Compound & Symmetry & Case & Functional & Remark & Result \\
\hline
β-Ga₂O₃ & - & Va(O)–Ti(Ga) center, on the Ga site with 6 O neighbours at a mean 2.00 Å and the O site with 4 Ga neighbours at a mean 2.01 Å, net spin 0 μB at charge +3 and 1 μB at charge +2 & HISS & one charge is never the lowest (negative U); the pair isn't bound at some charges; this method missed its lab check & transition level above valence band (+3/+2) 3.10 eV; transition level below conduction band (+3/+2) 2.29 eV \\
zinc-blende SiGe & F-43m & Ga on Si's site next to a vacancy of Ge, an ordered alloy, net spin 1 μB at charge 0 and 2 μB at charge -1 & HISS & the same atoms are lower as another defect; the spin is unsure; this method missed its lab check & transition level above valence band (0/-1) 0.56 eV; transition level below conduction band (0/-1) 0.79 eV \\
ordered Hf₀.₅Zr₀.₅O₂ & #2 & Coᵢ, an ordered alloy & G₀W₀@r2SCAN + r2SCAN relaxation energies & a lower state may be missing; less sure for a partly filled d or f shell; the host's gap may be too narrow; not converged with the cell's size; not checked against measurements & transition level above valence band (0/-1) 4.53 eV \\
interstitial Ag in p-OSG (SiCOH), CH3/Si = 2/3 & - & mean over cells' lowest sites & r2SCAN+rVV10 on r2SCAN geometries & not checked against measurements; the glass is a bond-switching model; inside a band & transition level above valence band (+2/+1) -0.70 eV \\
C-type Y₂O₃ & - & Hf(Y)–Ge(Y) center, in its lowest form at each charge & HSE06 & not checked against measurements & transition level above valence band (-1/-2) 5.10 eV; pressure coefficient of the transition level's height above the valence band (-1/-2) 26 meV/GPa; pressure coefficient of the transition level's depth below the conduction band (-1/-2) 3 meV/GPa \\
interstitial Mo in amorphous Ta₃N₅ & - & mean over cells' lowest sites & r2SCAN+rVV10 on r2SCAN geometries & not checked against measurements; a learned potential made the glass & transition level above valence band (+6/+5) 1.09 eV; transition level above valence band (+5/+4) 1.09 eV; transition level above valence band (+4/+2) 1.21 eV \\
ordered AlSb₀.₁₂₅As₀.₈₇₅ & #216 & Kᵢ, an ordered alloy & DD-RSH-CAM + a hydrogenic model with r2SCAN's band mass & a lower state may be missing; this method missed its lab check & transition level above valence band (+1/0) 1.75 eV; transition level below conduction band (+1/0) 0.03 eV \\
paratellurite (TeO₂) & - & P(O) & r2SCAN with HSE06 band edges & an unsure finite-size correction; the host's gap may be too narrow; the carriers probably lie mostly on the host's atoms; this method missed its lab check & transition level above valence band (+5/+3) 1.89 eV; transition level below conduction band (+5/+3) 2.28 eV \\
alpha-quartz SiO₂ & - & Ge(Si)–F(O) center, in its lowest form at each charge & HSE06 & its two charges lie on unlike sites or axes; not checked against measurements & transition level above valence band (0/-1) 4.78 eV; pressure coefficient of the transition level's height above the valence band (0/-1) -113 meV/GPa; pressure coefficient of the transition level's depth below the conduction band (0/-1) 218 meV/GPa \\
theta-Al₂O₃ & - & N(O), on the O site with 3 Al neighbours at a mean 1.83 Å, net spin 1 μB at charge +2 and 0 μB at charge +1, in a metastable form at charge +1 & HSE06 & - & transition level above valence band (+2/+1) 1.66 eV; transition level below conduction band (+2/+1) 4.92 eV \\
Zn2SnO4 & P4122 & Na on Sn's site & DD-RSH-CAM & the host's gap may be too wide & transition level above valence band (-2/-3) 3.39 eV; transition level below conduction band (-2/-3) 1.39 eV \\
zircon-type HfSiO₄ & - & Sc(Hf) & HSE06 & less sure for a partly filled d or f shell; a lower state may be missing; the host's gap may be too narrow; not checked against measurements & transition level above valence band (+1/-1) 0.56 eV; transition level below conduction band (+1/-1) 6.68 eV \\
orthorhombic Sb₂Se₃ & #62 & Bi(Sb), on the 4c site with 6 Se neighbours at a mean 2.95 Å & HSE06 & spin-orbit coupling matters here, and is left out; a charge may not be stable & transition level above valence band (+2/0) 0.16 eV; transition level below conduction band (+2/0) 1.28 eV \\
4H-SiC & - & Mg(Si)–Al(Si) center, in its lowest form at each charge & HSE06 & the spin is unsure; the pair may not be bound; its two charges lie on unlike sites or axes; not checked against measurements & transition level above valence band (-1/-2) 1.05 eV; pressure coefficient of the transition level's height above the valence band (-1/-2) 2 meV/GPa; pressure coefficient of the transition level's depth below the conduction band (-1/-2) 0 meV/GPa \\
wurtzite BeO & #186 & Rh(Be) & HSE06 & less sure for a partly filled d or f shell; a charge may not be stable; the carriers may be the host's own; the host's gap may be too narrow & transition level above valence band (+3/+2) 0.16 eV; transition level below conduction band (+3/+2) 9.41 eV \\
w-AlN & - & As(N), net spin 2 μB at charge +2 and 1 μB at charge +1 & DD-r2SCAN & the spin is unsure & transition level above valence band (+2/+1) 1.03 eV; transition level below conduction band (+2/+1) 5.62 eV \\
B-Nb₂O₅ & #15 & Ir(Nb) & DD-RSH-CAM & spin-orbit coupling matters here, and is left out; less sure for a partly filled d or f shell; a charge may not be stable & transition level above valence band (+3/+2) 1.45 eV; transition level below conduction band (+3/+2) 3.37 eV; transition level above valence band (+2/+1) 1.54 eV; transition level below conduction band (+2/+1) 3.28 eV; transition level above valence band (0/-1) 2.78 eV; transition level below conduction band (0/-1) 2.03 eV \\
H-adatom-decorated Co_W in isolated 1L 2H-WSe₂ & - & - & dielectric-dependent range-separated hybrid r2SCAN & a charge is only barely stable; such values missed their lab check & transition level above valence band (-1/-2) 2.46 eV; transition level below conduction band (-1/-2) 0.12 eV; transition level relative to the vacuum level (-1/-2) -3.31 eV \\
ordered Mg₀.₇₅Cd₀.₂₅Te & #215 & Oᵢ, an ordered alloy & r2SCAN+rVV10 with HSE06 band edges & a lower state may be missing; spin-orbit coupling matters here, and is left out; the host's gap may be too narrow & transition level above valence band (+1/0) 0.28 eV; transition level below conduction band (+1/0) 2.48 eV; transition level above valence band (0/-2) 1.32 eV; transition level below conduction band (0/-2) 1.43 eV \\
ordered Mg₀.₂₅Zn₀.₇₅Se & #215 & P(Zn), an ordered alloy & HSE06 & the host's gap may be too narrow & transition level above valence band (+1/0) 1.64 eV; transition level below conduction band (+1/0) 0.99 eV; transition level above valence band (0/-1) 2.16 eV; transition level below conduction band (0/-1) 0.48 eV \\
monoclinic ZrO₂ & - & As(O), on the O site with 4 Zr neighbours at a mean 2.21 Å, net spin 0 μB at charge +3 and 1 μB at charge +2, in a metastable form at charge +2 & HISS & it has rearranged away from the named sites; one charge is never the lowest (negative U); this method missed its lab check & transition level above valence band (+3/+2) 5.10 eV; transition level below conduction band (+3/+2) 1.03 eV \\
monoclinic HfO₂ & #14 & Ti(Hf)–Lu(Hf) center, in its lowest form at each charge & HSEsol & not checked against measurements & transition level above valence band (0/-1) 0.48 eV; pressure coefficient of the transition level's height above the valence band (0/-1) 13 meV/GPa; pressure coefficient of the transition level's depth below the conduction band (0/-1) -2 meV/GPa \\
zinc-blende ZnS & F-43m & As on Zn's site & G₀W₀@r2SCAN + r2SCAN relaxation energies & the host's gap may be too narrow; not converged with the cell's size; not checked against measurements & transition level above valence band (+2/+1) 0.52 eV; transition level above valence band (+1/0) 2.26 eV; transition level above valence band (0/-1) 3.00 eV \\
free-standing 2H-MoTe₂ monolayer with Ag at the Mo site & - & - & HSE06 & such values missed their lab check & transition level above valence band (+1/0) 0.27 eV; transition level below conduction band (+1/0) 1.30 eV; transition level relative to the vacuum level (+1/0) -4.95 eV; transition level above valence band (0/-1) 0.94 eV; transition level below conduction band (0/-1) 0.63 eV; transition level relative to the vacuum level (0/-1) -4.27 eV \\
Si₂N₂O & #36 & O(N)–N(O) center, in its lowest form at each charge & DD-r2SCAN & not checked against measurements & transition level above valence band (0/-2) 6.07 eV; pressure coefficient of the transition level's height above the valence band (0/-2) 8 meV/GPa; pressure coefficient of the transition level's depth below the conduction band (0/-2) 55 meV/GPa \\
MgO & #225 & Os(Mg), net spin 1 μB at charge +1 and 0 μB at charge 0 & DD-r2SCAN & - & transition level above valence band (+1/0) 4.64 eV; transition level below conduction band (+1/0) 3.98 eV \\
CuAu-ordered Ga₀.₅Al₀.₅As & #115 & Nb(Al), an ordered alloy & r2SCAN with HSE06 band edges & less sure for a partly filled d or f shell & transition level above valence band (+1/0) 0.58 eV; transition level below conduction band (+1/0) 1.27 eV \\
ordered Mg₀.₅Zn₀.₅O & #26 & P(O), an ordered alloy, on the 2a site with 2 Mg + 2 Zn neighbours at a mean 1.98 Å & HSE06 & the host's gap may be too narrow; not checked against measurements & transition level above valence band (0/-1) 2.75 eV; transition level below conduction band (0/-1) 1.11 eV \\
wurtzite GaN & - & Sc(Ga)–P(N) center, net spin 1 μB at charge +1 and 0 μB at charge 0 & r2SCAN & the pair isn't bound at some charges; one charge would lose its carrier to a band; this method missed its lab check & transition level above valence band (+1/0) -0.05 eV; transition level below conduction band (+1/0) 2.41 eV \\
ordered In₀.₂₅Al₀.₇₅As & #215 & Hᵢ, an ordered alloy & DD-RSH-CAM & a lower state may be missing; this method missed its lab check & transition level above valence band (+1/-1) 1.05 eV; transition level below conduction band (+1/-1) 1.21 eV \\
InGaZnO4 & P2/m & interstitial F next to interstitial F, with its cations ordered, net spin 1 μB at charge -1 and 0 μB at charge -2, in a metastable form at charge -2 & HISS & one charge is never the lowest (negative U); this method missed its lab check & transition level above valence band (-1/-2) 2.38 eV; transition level below conduction band (-1/-2) 1.67 eV \\
rock-salt PbSe & #225 & Pt(Pb) & G₀W₀@r2SCAN + r2SCAN+rVV10 relaxation energies & spin-orbit coupling matters here, and is left out; less sure for a partly filled d or f shell; a charge may not be stable; a lower state may be missing; not converged with the cell's size; not checked against measurements & transition level above valence band (+2/0) 0.24 eV \\